Sn₂Sc₆C (space group Fm-3m) by DFT (PBEsol) -> ΔE_f -0.68 eV per atom
KAsF4 (space group C2) by DFT (r2SCAN) -> ΔE_f -2.56 eV per atom
In₂Ag₃Au (space group Amm2) by N12 -> ΔE_f -0.08 eV per atom
diindium pentatelluride(I) by HSE06+D3(BJ) -> ΔE_f -0.26 eV per atom [observed: In2Te5 (phase not stated): formation enthalpy = -191.7 kJ/mol]
Cs3OI (space group Pm-3m) by r2SCAN+D4 -> ΔE_f -1.47 eV per atom
Zn₃Cd₂MgTe₆ (space group P3m1) by DFT-LDA -> ΔE_f -0.44 eV per atom
BiCdP (space group I2₁2₁2₁) by hybrid DFT (HSE06) -> ΔE_f 0.01 eV per atom
Ag2CdGeTeSe3 (space group Cm) by MS0 -> ΔE_f -0.25 eV per atom